Computed values

Ti3Cr3BP2 (P-62m); r²SCAN; formation energy: -0.82 eV per atom
SrTa2O6 (Pbcn, orthorhombic); r²SCAN+rVV10; magnetic moment: 0.00 μB per atom
Li2Co2VO4(AsO4) (Amm2, orthorhombic); r²SCAN+U; largest atomic moment: 2.60 μB; magnetisation: 0.00 T; lead of parallel spins over the best other order: -2.5 meV per magnetic atom
SrRh3Sn2 (P6/mmm, hexagonal); r²SCAN; density: 8.62 g/cm³; energy above competing phases: -38 meV/atom; states at Fermi level: 0.34 per eV per atom
KCaSb (F-43m, cubic); r²SCAN+rVV10; volume: 38.5 Å³ per atom
AlSiP (P3m1, trigonal); r²SCAN; shear modulus: 56 GPa; Young's modulus: 139 GPa
MnFe2P (I-4, tetragonal); GGA-PBE; formation energy: -0.35 eV per atom
Er3Pt2Ge3 (Cmcm), no spin; GGA-PBE; formation energy: -1.06 eV per atom
Mn2SiO4 (I-42d, tetragonal), double counting: following, kelvin: 600; PBEsol+DMFT at 600 K; magnetic ions' share of the states at the poorer edge of the gap by DMFT, taken as 0 if there is no gap or a wide band sets it: 0.0 %
Re6BC2 (P63/mmc, hexagonal); r²SCAN; shear modulus: 256 GPa; Young's modulus: 636 GPa
Rh4Al3 (R-3, rhombohedral); r²SCAN; computed band gap: 0.00 eV
ZnTiN2 (P3m1, trigonal); HSE; computed least direct gap: 2.49 eV
La4Fe3O12 (P2/m, monoclinic); r²SCAN+U (remark: the magnetic order is undecided); magnetic moment: 0.21 μB per atom
Li7CuFe2O10 (C2, monoclinic); r²SCAN; formation energy: -1.74 eV per atom
NdMnCo3B (P6/mmm, hexagonal); r²SCAN; formation energy: -0.19 eV per atom
Cd13Sb10 (P-1, triclinic); HSE; computed least direct gap: 0.60 eV
K3W2Cl9 (R32, rhombohedral); r²SCAN; formation energy: -1.51 eV per atom; vs experiment: K3W2Cl9 (P63/m): formation enthalpy = -2355 kJ/mol, or -1.743 eV/atom (298 K, combustion and solution calorimetry)
MgScTi2O6 (R3, rhombohedral); r²SCAN+rVV10; formation energy: -3.39 eV per atom
SrBe3O4 (P-62c, hexagonal); r²SCANh; formation energy: -3.01 eV per atom
Ag5Fe3O8 (R-3m); r²SCAN+U; magnetic moment: 0.00 μB per atom
BaCaRhH5 (Imm2, orthorhombic); HSE; computed least direct gap: 1.49 eV
Ti2Co3Si (R-3m); r²SCAN; formation energy: -0.48 eV per atom
LuNi3Zn2 (P6/mmm, hexagonal); r²SCAN; formation energy: -0.39 eV per atom
MoSi2-type Au2Al (I4/mmm, tetragonal); r²SCAN; volume: 16.4 Å³ per atom
K2MgCdBr6 (Pmn21, orthorhombic); r²SCAN; formation energy: -1.64 eV per atom
Mn2Ni3Ga3 (P63/mcm, hexagonal); r²SCAN; largest atomic moment: 3.45 μB; magnetisation: 0.00 T; size of the spin polarisation at Fermi level: 0.0 %; lead of parallel spins over the best other order: -131 meV per magnetic atom
RbF2 (I4/mmm, tetragonal); r²SCAN; computed band gap: 2.44 eV
Ba2MnCd2As2O2 (I4/mmm, tetragonal); r²SCAN; volume: 21.0 Å³ per atom
Li2CrO3 (P-1); r²SCAN+U; magnetic moment: 0.00 μB per atom
NaNiTiO4 (P21/m, monoclinic); r²SCAN; largest atomic moment: 0.86 μB; magnetisation: 0.14 T; lead of parallel spins over the best other order: 10 meV per magnetic atom
rhombohedral As2Te3; r²SCAN+D4; density: 6.20 g/cm³; energy above competing phases: 19 meV/atom; vs experiment: As2Te3 (C2/m): density = 6 g/cm³ (300 K)
LaAcNiO4 (Cmc21, orthorhombic); r²SCAN; magnetic moment: 0.00 μB per atom